1. LaS₃Sc (Pnma, no. 62), -0.75% (010) biaxial strain: PET-MAD-S 1.6 (machine-learned potential) energy relative to the unstrained cell 1.113 meV/atom, mean in-plane stress, positive in tension -1.046 GPa
2. GeO₄Si (C2, no. 5), -4.5% [001] uniaxial strain: DFT-PBEsol energy relative to the unstrained cell 5.589 meV/atom, uniaxial stress, positive in tension -2.404 GPa
3. BaNb₂O₆Sr (P4/mmm, no. 123), +2% (100) biaxial strain: SevenNet-l3i5 (machine-learned potential) energy relative to the unstrained cell 11.60 meV/atom, mean in-plane stress, positive in tension 6.391 GPa
4. PtS₄Zr (P2/m, no. 10), +2% [001] uniaxial strain: MACE-MPA-0+D3(BJ) (machine-learned potential) energy relative to the unstrained cell 1.810 meV/atom, uniaxial stress, positive in tension 1.383 GPa
5. C₃Ge₂Si₅ (Cm, no. 8), +1.2% [001] uniaxial strain: PET-OMat-S (machine-learned potential) energy relative to the unstrained cell 1.285 meV/atom, uniaxial stress, positive in tension 2.419 GPa
6. CaLiMg₂ (P4/mmm, no. 123), +2.4% (001) biaxial strain: DFT-PBE (remark: doubtful) energy relative to the unstrained cell 4.115 meV/atom
7. Al₂BiLaO₆ (R32, no. 155), -1% (0001) biaxial strain: DFT-PBEsol energy relative to the unstrained cell 2.982 meV/atom, mean in-plane stress, positive in tension -4.521 GPa
8. AlAs₅In₄ (I4̄m2, no. 119), -2.4% [100] uniaxial strain: MACE-MPA-0 (machine-learned potential) energy relative to the unstrained cell 3.326 meV/atom, uniaxial stress, positive in tension -1.569 GPa
9. O₆PbTa₂ (Pnma, no. 62), +1.6% [001] uniaxial strain: DFT-PBEsol energy relative to the unstrained cell 1.490 meV/atom, uniaxial stress, positive in tension 2.395 GPa
10. RuWO5 (Amm2), +1.5% biaxial strain in the (100) plane, other dimensions held: WC (remark: doubtful: it includes the strain energy of another functional's geometry) energy relative to the unstrained cell 4.151 meV/atom
11. CsI₆RbTe (F4̄3m, no. 216), +3% [001] uniaxial strain: PET-OMat-S (machine-learned potential) energy relative to the unstrained cell 1.256 meV/atom, uniaxial stress, positive in tension 0.271 GPa
12. AlIn₃O₆ (R3, no. 146), +1.6% (0001) biaxial strain: PET-OMat-S (machine-learned potential) energy relative to the unstrained cell 6.418 meV/atom, mean in-plane stress, positive in tension 5.308 GPa
13. AsCo₂S₂Sb (P2₁, no. 4), -1.6% (001) biaxial strain: PET-MAD-S 1.6 (machine-learned potential) energy relative to the unstrained cell 7.343 meV/atom, mean in-plane stress, positive in tension -4.895 GPa
14. As₄Ga₅Sb (Cm, no. 8), uniaxial strain ∥ [010]: +4.5%, transverse dimensions constant: DFT-PBEsol energy relative to the unstrained cell 17.28 meV/atom, uniaxial stress, positive in tension 4.911 GPa
15. Mo₂S₃Se, freestanding sheet, both in-plane lattice constants changed by +1.2%: PET-OMat-S (machine-learned potential) energy relative to the unstrained cell 4.034 meV/atom, mean in-plane stress, positive in tension 1.745 N/m
16. tetragonal Si₂W (I4/mmm, no. 139), -1% (001) biaxial strain: MACE-MPA-0 (machine-learned potential) energy relative to the unstrained cell 5.791 meV/atom, mean in-plane stress, positive in tension -6.975 GPa
17. NbMo2CN2 (P-6m2), +1% biaxial strain in the (11-20) plane: PET-OMat-S (machine-learned potential) energy relative to the unstrained cell 4.889 meV/atom, mean in-plane stress, positive in tension 7.249 GPa
18. CuIr (P6̄m2, no. 187), +2.25% (0001) biaxial strain: PET-OMat-S (machine-learned potential) energy relative to the unstrained cell 19.20 meV/atom, mean in-plane stress, positive in tension 9.643 GPa
19. cubic SZn, +2% [111] uniaxial strain: MACE-MPA-0 (machine-learned potential) energy relative to the unstrained cell 2.869 meV/atom, uniaxial stress, positive in tension 2.281 GPa
20. S₃TeZn₄ (Cm, no. 8), -1% (001) biaxial strain: DFT-PBE energy relative to the unstrained cell 1.404 meV/atom, mean in-plane stress, positive in tension -1.077 GPa
21. As₃GaIn₄P₂ (R3m, no. 160), +1% equibiaxial strain in (112̄0), other strain components zero: MACE-MPA-0 (machine-learned potential) energy relative to the unstrained cell 2.247 meV/atom, mean in-plane stress, positive in tension 1.288 GPa
22. AlGaIn₂O₆ (Cm, no. 8), +1% (001) biaxial strain: MACE-MPA-0 (machine-learned potential) energy relative to the unstrained cell 1.456 meV/atom, mean in-plane stress, positive in tension 1.929 GPa
23. 2H-CSi, +1.5% (0001) biaxial strain: DFT-PBEsol energy relative to the unstrained cell 7.728 meV/atom, mean in-plane stress, positive in tension 8.486 GPa
24. GaIn₃Sb₄ (Amm2, no. 38), +3.6% [010] uniaxial strain: DFT-PBEsol energy relative to the unstrained cell 7.627 meV/atom, uniaxial stress, positive in tension 1.974 GPa
25. O₅SnW (Pmc2₁, no. 26), -1% [001] uniaxial strain: MACE-MPA-0 (machine-learned potential) energy relative to the unstrained cell 0.165 meV/atom, uniaxial stress, positive in tension -0.303 GPa
26. trigonal F₆GeK₂, +0.5% [0001] uniaxial strain: MACE-MPA-0+D3(BJ) (machine-learned potential) energy relative to the unstrained cell 0.050 meV/atom, uniaxial stress, positive in tension 0.225 GPa
27. Ge₂LaPd₂ (I4/mmm, no. 139), -1.5% [001] uniaxial strain: SevenNet-l3i5 (machine-learned potential) energy relative to the unstrained cell 0.730 meV/atom, uniaxial stress, positive in tension -0.773 GPa
28. CuAu-I-type AsGa₂Sb, -1% [001] uniaxial strain: PW91 energy relative to the unstrained cell 0.539 meV/atom, uniaxial stress, positive in tension -0.609 GPa
29. CdMgO₃Zn (Cm, no. 8), +3% [010]/[001] shear strain: SevenNet-l3i5 (machine-learned potential) energy relative to the unstrained cell 2.005 meV/atom, shear stress 1.556 GPa
30. Co2AgCu2 (R-3m), -1.2% biaxial strain in the (0001) plane: EAM (force field) energy relative to the unstrained cell 2.745 meV/atom, mean in-plane stress, positive in tension -2.924 GPa
31. NaLiFe2F6 (Amm2), -1% uniaxial strain along [100]: SevenNet-l3i5 (machine-learned potential) (remark: doubtful: it relaxed to a cell whose proportions differ from the given one's by over 8%) energy relative to the unstrained cell 0.273 meV/atom, uniaxial stress, positive in tension -0.740 GPa
32. S₃SeSn₂ (P3m1, no. 156), -0.5% (0001) biaxial strain: PET-MAD-S 1.6+D3(BJ) (machine-learned potential) energy relative to the unstrained cell 0.580 meV/atom, mean in-plane stress, positive in tension -0.789 GPa